First-principles data

compound	case	functional	remark	out-of-plane E-field in the film (negative if depolarizing) [MV/cm]
zero-bias MIM junction of FE Hf0.5Zr0.5O2(001) (Pca2_1) with Mo(110) on both sides	8 cation planes thick, ordered alloy, bcc Mo strained to fit the film, abrupt single-domain model, polarization counted from cubic fluorite, with Ta in place of all the outermost cations and 1/2 O added for each outermost cation at its top interface, polarized away from the top interface	TASK on r2SCAN+rVV10 geometries	not checked against measurements	-3.4
zero-bias MIM junction of FE Hf0.5Zr0.5O2(111) (Pca2_1) with Ru(0001) on both sides	6 cation planes thick, ordered alloy, hcp Ru strained to fit the film, abrupt single-domain model, polarization counted from cubic fluorite, with Si in place of all the outermost cations at its top interface, polarized away from the top interface	r2SCAN+rVV10	not checked against measurements; the film became distorted at an interface	1.9
shorted parallel-plate capacitor made of (0001)-oriented WZ AlN and (001)-oriented, nickel-terminated NiSi2 electrodes	8 cation planes thick, fluorite-type NiSi2 strained to fit the film, abrupt single-domain model	LDA on r2SCAN+rVV10 geometries	not checked against measurements; an electrode reconstructed	-4.0
zero-bias junction of FE Hf0.5Zr0.5O2(001) (Pca2_1) with Nb-terminated NbN(111) on both sides	8 cation planes thick, ordered alloy, rock-salt NbN strained to fit the film, abrupt single-domain model, polarization counted from cubic fluorite	TASK on r2SCAN+rVV10 geometries	not checked against measurements; an electrode reconstructed	-4.5
P4mm PbTiO3(001) ferroelectric capacitor with SrO-terminated SrRuO3(001) top and bottom electrodes in short circuit	9 cation planes thick, ending in TiO2, cubic perovskite SrRuO3 strained to fit the film, abrupt single-domain model, polarity named as it started	TASK on r2SCAN+rVV10 geometries	not checked against measurements; the film is so thin that its interfaces distort its middle; the film lost most of its polarization as it relaxed; sensitive to spin	-0.2
a shorted capacitor of polar (Pca21) Hf0.5Zr0.5O2 (001) between Zr-ended ZrB2(0001) electrodes	8 cation planes thick, ordered alloy, AlB2-type ZrB2 strained to fit the film, abrupt single-domain model, polarization counted from cubic fluorite	TASK on r2SCAN+rVV10 geometries	not checked against measurements; the film became distorted at an interface	-2.9
a shorted capacitor of tetragonal (P4mm) PbTiO3 (001) between SrO-ended SrMoO3(001) electrodes	17 cation planes thick, ending in TiO2, cubic perovskite SrMoO3 strained to fit the film, abrupt single-domain model	LDA on r2SCAN+rVV10 geometries	not checked against measurements; sensitive to the k-mesh; carriers spilled into the film in r2SCAN+rVV10, so barriers and fields reflect a pinned band edge, not the interface	-2.9
TiN(001)/w-Al0.67Sc0.33N(0001)/TiN(001) heterostructure under short-circuit boundary conditions	8 cation planes thick, ordered alloy with zigzag chains of the rarer cation, rock-salt TiN strained to fit the film, abrupt single-domain model	r2SCAN+rVV10	not checked against measurements; the electrode is strained by up to 5.6%; a band edge is near the Fermi level in r2SCAN+rVV10, so carriers may spill into the film	-6.1
short-circuited ZrB2(0001)/Al0.75Sc0.25N(0001)/ZrB2(0001) capacitor with a wurtzite film and B-terminated electrodes	8 cation planes thick, ordered alloy with zigzag chains of the rarer cation, AlB2-type ZrB2 strained to fit the film, abrupt single-domain model	RPBE on r2SCAN+rVV10 geometries	not checked against measurements	6.4
P4mm BaTiO3(001) ferroelectric capacitor with RuO2-terminated SrRuO3(001) top and bottom electrodes in short circuit	17 cation planes thick, ending in BaO, cubic perovskite SrRuO3 strained to fit the film, abrupt single-domain model, with Pb in place of all the outermost cations at its top interface, polarized away from the top interface	TASK on r2SCAN+rVV10 geometries	not checked against measurements; a band edge is near the Fermi level in r2SCAN+rVV10, so carriers may spill into the film	-2.4
TiN(110)/w-AlN(0001)/TiN(110) heterostructure under short-circuit boundary conditions	8 cation planes thick, rock-salt TiN strained to fit the film, abrupt single-domain model	TASK on r2SCAN+rVV10 geometries	not checked against measurements; the electrode is strained by up to 6.0%	-9.0
a shorted capacitor of tetragonal (P4mm) PbTiO3 (001) between Pt(001) electrodes	17 cation planes thick, ending in TiO2, fcc Pt strained to fit the film, abrupt single-domain model, with Nb in place of all the outermost cations at its top interface, polarized toward the top interface	PBEsol on r2SCAN+rVV10 geometries	not checked against measurements	-0.5
VN(001)/w-AlN(0001)/VN(001) heterostructure under short-circuit boundary conditions	8 cation planes thick, rock-salt VN strained to fit the film, abrupt single-domain model	PBEsol on r2SCAN+rVV10 geometries	not checked against measurements; the electrode is strained by up to 7.3%; an electrode reconstructed; sensitive to spin	0.7
parallel-plate capacitor of wurtzite-type Al0.67Sc0.33N(0001) with both Al(111) plates grounded	8 cation planes thick, ordered alloy with zigzag chains of the rarer cation, fcc Al strained to fit the film, abrupt single-domain model, with 1/3 N removed and 1/3 O added for each outermost cation at its top interface, polarized toward the top interface	PBEsol on r2SCAN+rVV10 geometries	not checked against measurements; an electrode reconstructed; a band edge may be pinned at the Fermi level	-2.5
shorted parallel-plate capacitor made of (0001)-oriented WZ AlN and (101)-oriented, oxygen-terminated RuO2 electrodes	8 cation planes thick, rutile RuO2 strained to fit the film, single domain	RPBE on r2SCAN+rVV10 geometries	not checked against measurements; an electrode reconstructed; an interface reacted	-7.2
metal-ferroelectric-metal stack of (001)-oriented P4mm PbZr0.5Ti0.5O3 and Ag(001) electrodes at zero bias	17 cation planes thick, ending in PbO, ordered alloy, fcc Ag strained to fit the film, single domain	r2SCAN+rVV10	not checked against measurements; an interface reacted	-0.9
t-KNbO3(001) (space group P4mm) between TiN(001) electrodes in short circuit	17 cation planes thick, ending in KO, rock-salt TiN strained to fit the film, abrupt single-domain model, polarity named as it started	RPBE on r2SCAN+rVV10 geometries	not checked against measurements; the electrode is strained by up to 6.0%; the film lost most of its polarization as it relaxed; carriers spilled into the film in r2SCAN+rVV10, so barriers and fields reflect a pinned band edge, not the interface; rough, as the potential in the film isn't linear	0.0
parallel-plate capacitor of wurtzite-type Al0.67Sc0.33N(0001) with both V(001) plates grounded	8 cation planes thick, ordered alloy with zigzag chains of the rarer cation, bcc V strained to fit the film, single domain	r2SCAN+rVV10	not checked against measurements; the electrode is strained by up to 5.4%; an interface reacted; a band edge is near the Fermi level in r2SCAN+rVV10, so carriers may spill into the film	-4.7
P4mm KNbO3(001) ferroelectric capacitor with RuO2-terminated SrRuO3(001) top and bottom electrodes in short circuit	17 cation planes thick, ending in KO, cubic perovskite SrRuO3 strained to fit the film, abrupt single-domain model	TASK on r2SCAN+rVV10 geometries	not checked against measurements; sensitive to spin	-3.0
parallel-plate capacitor of wurtzite-type Al0.75Sc0.25N(0001) with both Cu(111) plates grounded	8 cation planes thick, ordered alloy with zigzag chains of the rarer cation, fcc Cu strained to fit the film, abrupt single-domain model	RPBE on r2SCAN+rVV10 geometries	not checked against measurements	0.4
MFM capacitor of tetragonal (P4mm) KNbO3 (001) with its Ir-terminated IrAl(001) top and bottom electrodes shorted	17 cation planes thick, ending in KO, CsCl-type IrAl strained to fit the film, abrupt single-domain model	LDA on r2SCAN+rVV10 geometries	not checked against measurements; the electrode is strained by up to 6.1%; sensitive to the k-mesh; carriers spilled into the film in r2SCAN+rVV10, so barriers and fields reflect a pinned band edge, not the interface	-2.1
parallel-plate capacitor of wurtzite-type AlN(0001) with both Al(110) plates grounded	8 cation planes thick, fcc Al strained to fit the film, abrupt single-domain model	TASK on r2SCAN+rVV10 geometries	not checked against measurements	0.6
zero-bias junction of FE Hf0.5Zr0.5O2(111) (Pca2_1) with N-terminated WN(0001) on both sides	6 cation planes thick, ordered alloy, NiAs-type WN strained to fit the film, abrupt single-domain model, polarization counted from cubic fluorite	TASK on r2SCAN+rVV10 geometries	not checked against measurements; an electrode reconstructed	4.3
shorted parallel-plate capacitor made of (0001)-oriented WZ AlN and (111)-oriented, nitrogen-terminated HfN electrodes	8 cation planes thick, rock-salt HfN strained to fit the film, abrupt single-domain model	r2SCAN+rVV10	not checked against measurements	9.4
short-circuited SrMoO3(001)/wurtzite AlN(0001)/SrMoO3(001) capacitor with MoO2-terminated electrodes	8 cation planes thick, cubic perovskite SrMoO3 strained to fit the film, single domain	TASK on r2SCAN+rVV10 geometries	not checked against measurements; an electrode reconstructed; an interface reacted; sensitive to spin	-8.5
parallel-plate capacitor of wurtzite-type Al0.67Sc0.33N(0001) with both Pt(111) plates grounded	8 cation planes thick, ordered alloy with zigzag chains of the rarer cation, fcc Pt strained to fit the film, abrupt single-domain model, with 1/3 N added for each outermost cation at its top interface, polarized away from the top interface	LDA on r2SCAN+rVV10 geometries	not checked against measurements	-0.7
WSi2(110)/w-GaN(0001)/WSi2(110) heterostructure under short-circuit boundary conditions	8 cation planes thick, tetragonal WSi2 strained to fit the film, abrupt single-domain model	LDA on r2SCAN+rVV10 geometries	not checked against measurements; the electrode is strained by up to 6.1%; an electrode reconstructed	4.6
shorted parallel-plate capacitor made of (0001)-oriented WZ AlN and (111)-oriented, nitrogen-terminated NbN electrodes	8 cation planes thick, rock-salt NbN strained to fit the film, abrupt single-domain model	PBEsol on r2SCAN+rVV10 geometries	not checked against measurements; an electrode reconstructed	-4.8